HSE06+SOC gives electrons in CuPO$_{3}$ in R$\bar{3}$, no. 148 a highest power factor over relaxation time (300 K) of 3.8 ×10¹⁰ W/(m K² s), a highest power factor over relaxation time (600 K) of 9.8 ×10¹⁰ W/(m K² s) and a highest power factor over relaxation time (900 K) of 15 ×10¹⁰ W/(m K² s).